NiSi film grown by thermal ALD from sequential Ni(PF₃)₄ and SiH₄ exposures, in that order, on Ni/Si-terminated NiSi(111), doses: 10 Pa for 2 s then 100 Pa for 10 s, with 5 s purges
functional: a mean-field microkinetic model on rev-vdW-DF2 (worse than guessing on published processes)
remark: this model missed its lab check; no growth of NiSi; that may be false, as this functional puts deposition too far uphill
net Ni atom uptake per ALD cycle at 400 °C: 0.00 atoms/nm²
net Si atom uptake per ALD cycle at 400 °C: 0.00 atoms/nm²

polar orthorhombic HfO₂ (space group Pca2_1) with 12.5% of the cations replaced by Gd and 12.5% by Nb, stress-free, one quasi-random Hf24Gd4Nb4O64 cell
functional: HSE
remark: not checked against measurements
direction-averaged optical permittivity: 4.54

TiP-type hafnium phosphide, r2SCAN structure
functional: LAK
resistivity–mean free path product for transport along a, constant-λ approximation: 21.5 ×10⁻¹⁶ Ω m²
c-axis ρ₀λ figure of merit in the constant-mean-free-path approximation: 39.1 ×10⁻¹⁶ Ω m²
product of bulk resistivity and electron mean free path ρ_0λ (constant λ, conductivity averaged over directions): 25.3 ×10⁻¹⁶ Ω m²

α-cristobalite SiO₂(101) with 4.9 single Si-OH groups per nm², etch step (*O)3Si(OH) + HF(g) + MeOH(g) → (*O)3SiF + CH3OH(g) + H2O(g) (HF replacing OH, with MeOH as the proton's relay), 1.63 nm² cell
functional: ωB97M-V//r²SCAN+rVV10
remark: not checked against measurements
combined adsorption energy of the two reactant molecules before reaction (negative = exothermic): -1.32 eV
energy of the separated products relative to the separated reactants: -0.31 eV
reaction energy before product desorption, relative to the separated reactants: -1.34 eV
total desorption energy of both gaseous products: 1.03 eV

initially clean amorphous HfO₂ after adsorption of 5.0 HF/nm², removal of one surface atom as H2O(g), 1.20 nm² cell
functional: r²SCAN+rVV10
remark: not checked against measurements; a rebuilt layer, which a real surface needn't reach; an upper bound; one patch of a glass that a learned potential made
E_rem, lowest value among the sites found, any ligands sourced from the surface: 1.67 eV

Si(111), with one H on each top Si atom, after replacing 2.6 H per nm² by Br, removal of one surface atom as SiBr(g), 1.15 nm² cell
functional: RPBE//r²SCAN+rVV10
remark: not checked against measurements; an upper bound
E_rem, lowest value among the sites found, any ligands sourced from the surface: 5.17 eV

the gas-phase dissociative ionization e⁻ + Zn(allyl)Me → ZnMe⁺ + allyl + 2 e⁻
functional: PBE0-D3(BJ)//ωB97X-D3(BJ)
remark: not checked against measurements
0 K thermochemical threshold energy: 9.62 eV

InGaZnO₄ (amorphous, quench rate = 270 K/ps), O atom (bonded to 2 In, 1 Ga and 1 Zn; 2.82 Å from the defect) at interstitial H (charge -1; as H on metal; nearest metals Zn at 1.6 Å, In at 2.1 Å, Ga at 2.3 Å, Ga at 2.9 Å and Ga at 3.0 Å)
functional: r²SCAN
remark: not checked against measurements; a learned potential made the glass; usually not the lowest form at this charge; without the cell's charged background, about 0.2 eV higher per unit of positive charge; with the core hole its sign may differ
O 1s BE shift (initial state only) vs. mean O BE of the defect-free film: 0.19 eV
defect-induced initial-state shift in the O 1s binding energy of the same atom: -0.20 eV

individual Ir atom on free-standing graphene with a pore-6 defect (six atoms of one ring removed), its 6 edge atoms each decorated with a single H
functional: rev-vdW-DF2 on r²SCAN+rVV10 geometries
remark: the same calculation in r2SCAN+rVV10 missed its lab check
transition-state energy relative to the isolated atom, for passage through the sheet: -2.00 eV
transition-state energy of through-layer migration, adatom on the pristine layer as reference: -0.50 eV

surface reaction NH₃_ads + O_ads → NH₂_ads + OH_ads on Si-terminated TaSi₂(101̄2)
functional: harmonic transition-state theory on RPBE//rev-vdW-DF2
remark: the barrier may be too low, as DFT didn't follow the whole path
log10 of the reverse rate coefficient in s⁻¹ per surface site at 300 °C, for unit coverages of the reacting species: 7.7

hydrogen interstitial (H_i) in amorphous In-Zn oxide with In:Zn = 1:1, charge -1, with H bonded to Zn at 1.68 Å, In at 1.79 Å, and 2.44 Å from the nearest O
functional: r²SCAN
remark: a learned potential made the glass; this method's wavenumbers just missed their lab check
highest-frequency H vibrational mode (harmonic): 1893 cm⁻¹
Bader charge of H: -0.43 e

adsorbed layer of O atoms on Ni(111), 0.85 nm² cell
functional: optB88-vdW//rev-vdW-DF2
remark: not checked against measurements; a forced packing, past saturation
average formation energy per adsorbate at a coverage of 18.9 nm⁻², relative to gas-phase O₂: -1.01 eV

RuAl [Pm-3m], randomly placed Ru atoms on Al sites, 2.8 per 100 lattice sites, or 6% of the Al sites
functional: GGA-PBEsol
atomic RMSD from ideal lattice sites: 0.03 Å
largest principal strain against the perfect crystal at equal volume (in any cell, uncertain by up to 2 points): 0.2 %

nickel disilicide [No. 225], silicon self-interstitial (Siᵢ), having pushed one Ni off its site
functional: r²SCAN + dilute-defect thermodynamics
remark: not checked against measurements; the real crystal may never be dilute in its defects
E_f,eff (low T, stoichiometric composition): 4.07 eV

non-crystalline TiO₂ with 4.1 surface OH groups per square nanometer, reaction O-H* + TiCl4 → O-TiCl3* + HCl at a full inhibitor layer of butanethiol (bound by BuSH + OH* → C4H9S* + H2O; 2.7 per nm²), less one molecule per cell,, 1.46 nm² cell, gas at 10 Pa
functional: transition-state theory on rev-vdW-DF2//r²SCAN+rVV10
remark: not checked against measurements; a higher saddle may lie on the way; an unconfirmed saddle; one patch of a glass that a learned potential made; with estimated vibrations
log10 of the net turnover frequency in s⁻¹ at 150 °C, neglecting competing reactions: 3.4
log10 of the net turnover frequency in s⁻¹ at 250 °C, neglecting competing reactions: 4.1
log10 of the net turnover frequency in s⁻¹ at 350 °C, neglecting competing reactions: 3.8

the gas-phase dissociative ionization e⁻ + ZrHF3 → ZrHF2⁺ + F + 2 e⁻
functional: ωB97M-V//ωB97X-D3(BJ)
remark: not checked against measurements
0 K thermochemical threshold energy: 14.52 eV

clean Co(0001), C atom (bonded to 3 H and S) of intact adsorbed MeSH, coverage 1.19 per nm²
functional: r²SCAN ΔSCF on r²SCAN+rVV10 geometries
remark: not checked against measurements; at best metastable, as a reacted form is lower
core-level C 1s binding-energy shift (relative to C bonded to 3 H and S in gaseous MeSH, after adding the adsorbate-free surface's work function): -1.51 eV
initial-state part of the C 1s shift (relative to C bonded to 3 H and S in gaseous MeSH, after adding the adsorbate-free surface's work function): 1.46 eV
final-state (screening) part of the C 1s shift (relative to C bonded to 3 H and S in gaseous MeSH, after adding the adsorbate-free surface's work function): -2.97 eV

amorphous indium gallium zinc oxide with an atomic ratio of In:Ga:Zn = 2:1:1, O atom (bonded to 1 In and 2 Ga; 2.69 Å from the defect) at an O vacancy holding two H (charge +2; as one H on metal and a hydroxyl; the missing O was bonded to 3 In; nearest metals In at 1.9 Å, In at 2.1 Å, In at 2.3 Å, In at 3.1 Å and Ga at 3.3 Å)
functional: r²SCAN
remark: such values missed their lab check; a learned potential made the glass
¹⁷O NMR quadrupolar coupling parameter C_Q: 3.48 MHz
EFG tensor asymmetry: 0.27

reaction C₆F₁₄(g) → CF₃CF₂CF₂CF₂CF₂CF₂(g) + F(g), parent molecule: perfluorohexane
functional: B2GP-PLYP-D3(BJ)//ωB97X-D3(BJ)
remark: not checked against measurements
dissociation energy at 0 K: 5.17 eV

near-interfacial C DB (three back bonds to Si) with added F in model 3 of a stack of SiO₂ on {0001}-oriented 4H-SiC, 0.9 Å into the 4H-SiC from interface 2, the C face, (000-1), of 4H-SiC against SiO2
functional: r²SCAN
remark: one site in one model; the site was built around H, so may be tight; a lower structure may be missing; not checked against measurements
energy released on binding a free F atom, with the defect in charge state 0 both before and after: 3.94 eV
binding energy relative to an isolated F atom (positive if bound) with the Fermi level at the 4H-SiC valence band maximum: 3.94 eV
energy cost of removing the bound F as a free atom with E_F at mid-gap of 4H-SiC: 3.94 eV

O vacancy in the vicinity of the a-In₃GaZn₂O₈/a-Al₂O₃ interface, 5.2 Å into the amorphous In3GaZn2O8 from interface 2, at a site bonded to 2 In + 2 Zn
functional: TASK
remark: one site in one model; the glass itself may hold the carrier; a lower structure may be missing; the same calculation in HSE06 missed its lab check
(+2/0) charge transition level above the a-In₃GaZn₂O₈ VBM: 1.48 eV

gas-phase reaction BMe2(OEt) → BMe2 + OEt
functional: CCSD(T)//PBE0-D3(BJ)
remark: not checked against measurements
ΔH_diss(298 K) of the bond: 575.8 kJ/mol

SrTiO₃/LaAlO₃ superlattice (perovskite structure, (001) orientation), 2 and 2 cation planes in turn, stress-free, space group P4bm, pseudocubic axes a ≤ b
functional: GGA-PBEsol
remark: the same calculation in r2SCAN+rVV10 missed its lab check; its symmetry isn't settled; omits the quantum motion that keeps real SrTiO3 non-polar
soft-mode frequency along the a axis: -19 cm⁻¹
frequency of the b-polarised soft phonon: -19 cm⁻¹
soft-mode frequency (E ∥ c): 137 cm⁻¹
soft-mode fraction of the ionic dielectric tensor component ε_ion,aa: 0.15
soft-mode fraction of the ionic dielectric constant along b: 0.15
proportion of the ionic dielectric response along c arising from the soft phonon: 0.30

second intermediate in the aqueous oxidation of the Si-Si bond of SiH2(OH)-SiH2PH2 (a cluster model of phosphorus-doped silicon) by H2O2, 3 further explicit waters, etchant at 1 mol/L, multistep oxidation; at this point: adduct
functional: B3LYP-D4/C-PCM
silicon–silicon separation along the bond to the leaving group: 2.348 Å

gas-phase dissociative ionization e⁻ + CF3OCF3 → CF3O⁺ (much stretched) + CF3 + 2 e⁻, parent molecule: bis(trifluoromethyl) ether
functional: ωB97M-V//ωB97X-D3(BJ)
remark: DFT may falsely share the charge between the ion's pieces
0 K thermochemical threshold energy: 17.35 eV

fcc Cu(111) – a-Ti₃SiN₄ – fcc Cu(111) junction, a-Ti₃SiN₄ melt-quenched and about 10 Å thick, the lowest in energy of 3 small samples, listed from the bottom up, close-packed rows parallel, the two leads aligned
functional: r²SCAN
remark: this method missed its lab check; a learned potential made the glass
W_sep (rigid) at the weakest rigid cut: 1.95 J/m^2
relaxed separation work at the cut weakest under rigid separation: 1.36 J/m^2
rigid work of adhesion of the bottom Cu/Ti₃SiN₄ interface: 2.66 J/m^2
rigid W_sep between the Ti₃SiN₄ and the upper Cu: 1.95 J/m^2

rupture of the Ti–O linkage of Ti(OH)₃–OSi(OH)₃ (a molecular model of titanium silicate) on reaction with HCl in water, 3 further explicit waters, etchant at 1 mol/L, its parts already together, a path on which the metal first binds the new group
functional: LC-ωPBE-D3(BJ)/SMD//B3LYP-D4
remark: this method missed its lab check; the metal has fewer neighbors than in many solids, so may react far more easily than its film; the metal may hold too few waters; ωB97M-V's barriers on metals are below measured ones; forms with a further bridge, which can be much lower, were left out
Gibbs free energy of activation ΔG‡ at 25 °C for the greatest climb from the reactants or any previously reached minimum: 44.1 kJ/mol
log10 of the Eyring rate constant per bond (s⁻¹) at 25 °C and 1 M preassociated etchant: 5.1

Ir(111) with 1.0 Cl/nm² on the terrace, etch step *IrCl3 + *Cl → IrCl4(g) (the Ir is an adatom, and takes Cl from the terrace), 1.02 nm² cell
functional: r²SCAN+rVV10
remark: not checked against measurements; the open-shell product is less sure
overall reaction energy to the desorbed products: 5.09 eV
product desorption energy: 5.18 eV

aqueous conversion of [Sn(NH2OH)(OH)4(H2O)] (distorted octahedral, singlet, ligand bound by 1 amine N, protonated at O on N) to [Sn(NH2OH)(OH)4] (trigonal bipyramidal, singlet, ligand bound by 1 amine N, protonated at O on N), balanced by liquid water; ligand, in any protonation state: hydroxylamine
functional: r²SCAN-D4/SMD//B3LYP-D4 with no outer waters
remark: not checked against measurements
standard-state Gibbs free energy change (25 °C): 12.1 kJ/mol

indium phosphide [No. 216], ordered Sc-for-In substitution (1 per 8 In sites), neutral In7ScP8 cell of symmetry F-43m, in tension along [111], other stresses relaxed
functional: r²SCAN
deformation energy ΔE at 1% strain in tension: 0.8 meV per atom
deformation energy ΔE at 2.5% strain in tension: 4.9 meV per atom
deformation energy ΔE at 5% strain in tension: 19.5 meV per atom
deformation energy ΔE at 7.5% strain in tension: 43.3 meV per atom
deformation energy ΔE at 10% strain in tension: 75.4 meV per atom
deformation energy ΔE at 12.5% strain in tension: 114.3 meV per atom

gas-phase reaction [Ga(NH2)3]2 → 2 Ga(NH2)3
functional: a collision-limit estimate on r²SCAN-D4//PBE0-D3(BJ)
remark: not checked against measurements
log10 of the upper limit to the high-pressure-limit rate constant (s⁻¹) at 200 °C: 0.5
log10 of the upper limit to the high-pressure-limit rate constant (s⁻¹) at 300 °C: 3.7
log10 of the upper limit to the high-pressure-limit rate constant (s⁻¹) at 400 °C: 6.0

reaction In(OH)₂(g) → In(OH)(g) + OH(g)
functional: r²SCAN-D4//ωB97X-D3(BJ)
remark: not checked against measurements
dissociation energy at 0 K: 1.87 eV